First-principles data

crystal, symmetry, functional, formation enthalpy [eV per atom]
HgTl₂S₂, "P1̄, No. 2", r²SCAN+rVV10, -0.32
FeMn₃S₄, "P3̄m1, No. 164", DFT-r2SCAN, -0.92